Computed values

Task: estimate the ωB97M-V/SMD//B3LYP-D4 result for the first intermediate along the pathway for aqueous Si–N cleavage by H3PO4 in SiCN modeled as the SiF3-N(CH3)SiH3 cluster (3 further explicit waters, etchant at 1 mol/L, associative path; at this point: adduct).
Answer: Si-N Wiberg bond order (bond to the leaving group) 0.78, intrinsic atomic orbital charge on the central Si 1.96 e, intrinsic atomic orbital charge on the leaving N -1.03 e and Si-O Wiberg bond order (new bond) 0.44

Q: What does ωB97M-V/SMD//B3LYP-D4 give for the third transition state in the aqueous cleavage of the Si-N bond of Si(NH2)2-NH in the ring Si(NH2)2NH(SiH2NH)3 (a cluster model of silicon nitride) by acid hydrolysis with H3O⁺ (3 further explicit waters, etchant at 1 mol/L, associative path; at this point: 2 H transfers)?
A: The Si-N Wiberg bond order (bond to the leaving group) is 0.72, the intrinsic atomic orbital charge on the central Si is 1.71 e and the intrinsic atomic orbital charge on the leaving N is -1.17 e.

Task: estimate the ωB97M-V/SMD//B3LYP-D4 result for the first intermediate in the aqueous cleavage of the Si-N bond of Si(NH2)2(OH)-NHSiH3 (a cluster model of silicon nitride) by HF2⁻ (4 further explicit waters, etchant at 1 mol/L, associative path; at this point: adduct).
Answer: Si-N Wiberg bond order (bond to the leaving group) 0.75, intrinsic atomic orbital charge on the central Si 1.81 e, intrinsic atomic orbital charge on the leaving N -1.19 e and Si-F Wiberg bond order (new bond) 0.47

Q: What does ωB97M-V/SMD//B3LYP-D4 give for the second transition state of the Si-N bond-breaking wet-etch reaction of Si(NH2)2(OH)-NHSiH3 (SiN_x cluster model) with aqueous HF2⁻ (1 further explicit water, etchant at 1 mol/L, associative path; at this point: H transfer)?
A: The Si-N Wiberg bond order (bond to the leaving group) is 0.61, the intrinsic atomic orbital charge on the central Si is 1.79 e and the intrinsic atomic orbital charge on the leaving N is -1.13 e.

Task: estimate the ωB97M-V/SMD//B3LYP-D4 result for the intermediate in the aqueous cleavage of the Si-N bond of Si(CH2SiH3)(OH)2-NHSiH3 (a cluster model of SiCN) by HF with H3PO4 (3 further explicit waters, etchant at 1 mol/L, its parts already together, associative path; at this point: adduct).
Answer: Si-N Wiberg bond order (bond to the leaving group) 0.39, intrinsic atomic orbital charge on the central Si 1.79 e, intrinsic atomic orbital charge on the leaving N -0.94 e and Si-F Wiberg bond order (new bond) 0.51

Q: What does ωB97M-V/SMD//B3LYP-D4 give for the fourth intermediate in the aqueous cleavage of the Si-N bond of Si(NH2)3-NHSiH3 (a cluster model of silicon nitride) by water (helped by H3PO4) (3 further explicit waters, etchant at 1 mol/L, associative path; at this point: adduct)?
A: The Si-N Wiberg bond order (bond to the leaving group) is 0.43 and the Si-O Wiberg bond order (new bond) is 0.69.

Task: estimate the ωB97M-V/SMD//B3LYP-D4 result for the third transition state in the aqueous cleavage of the Si-N bond of Si(OSiH3)3-NHSiH3 (a cluster model of silicon oxynitride) by F⁻ with NH4⁺ (3 further explicit waters, etchant at 1 mol/L, its parts already together, associative path; at this point: Si-N breaks).
Answer: Si-N Wiberg bond order (bond to the leaving group) 0.17, intrinsic atomic orbital charge on the central Si 1.94 e and intrinsic atomic orbital charge on the leaving N -0.98 e

Q: What does ωB97M-V/SMD//B3LYP-D4 give for the first activated complex in the rupture of the Si-N bond of the SiCN model cluster Si(OH)3-N(CH3)SiH3 by H2O in aqueous medium (3 further explicit waters, in pure water, associative path; at this point: Si-O forms)?
A: The Si-N Wiberg bond order (bond to the leaving group) is 0.44, the intrinsic atomic orbital charge on the central Si is 1.82 e, the intrinsic atomic orbital charge on the leaving N is -0.79 e and the Si-O Wiberg bond order (forming bond) is 0.24.

Q: What does ωB97M-V/SMD//B3LYP-D4 give for the third transition state (TS3) in the aqueous hydrolysis of the Si-N bond of the SiF3-NHSi(NH2)3 cluster model of silicon nitride (3 further explicit waters, in pure water, associative path; at this point: H transfer)?
A: The Si-N Wiberg bond order (bond to the leaving group) is 0.63, the intrinsic atomic orbital charge on the central Si is 1.98 e and the intrinsic atomic orbital charge on the leaving N is -1.11 e.

Q: What does ωB97M-V/SMD//B3LYP-D4 give for the second intermediate in the aqueous cleavage of the Si-N bond of Si(OSi(OH)3)(OH)2-NHSiH3 (a cluster model of nitride with silica on it) by water (helped by NH3) (3 further explicit waters, etchant at 1 mol/L, associative path; at this point: adduct)?
A: The Si-N Wiberg bond order (bond to the leaving group) is 0.35, the intrinsic atomic orbital charge on the central Si is 1.86 e and the intrinsic atomic orbital charge on the leaving N is -0.93 e.

Q: What does ωB97M-V/SMD//B3LYP-D4 give for the fourth transition state in the aqueous cleavage of the Si-N bond of Si(NHSiH3)(NH2)2-NHSiH3 (a cluster model of silicon nitride) by HF2⁻ with NH4⁺ (3 further explicit waters, etchant at 1 mol/L, its parts already together, associative path; at this point: H transfer)?
A: The Si-N Wiberg bond order (bond to the leaving group) is 0.53, the intrinsic atomic orbital charge on the central Si is 1.80 e and the intrinsic atomic orbital charge on the leaving N is -1.03 e.

Task: estimate the ωB97M-V/SMD//B3LYP-D4 result for the second transition state in the aqueous cleavage of the Si-N bond of Si(NH2)(OH)2-NHSiH3 (a cluster model of silicon nitride) by two HF (3 further explicit waters, etchant at 1 mol/L, its parts already together, associative path; at this point: 2 H transfers).
Answer: Si-N Wiberg bond order (bond to the leaving group) 0.61, intrinsic atomic orbital charge on the central Si 1.87 e and intrinsic atomic orbital charge on the leaving N -1.09 e

Q: What does ωB97M-V/SMD//B3LYP-D4 give for the second intermediate in the aqueous cleavage of the Si-N bond of Si(NH2)3-NHSi(CH3)3 (a cluster model of SiCN) by water (helped by H3PO4) (3 further explicit waters, etchant at 1 mol/L, associative path; at this point: adduct)?
A: The Si-N Wiberg bond order (bond to the leaving group) is 0.45 and the intrinsic atomic orbital charge on the leaving N is -0.91 e.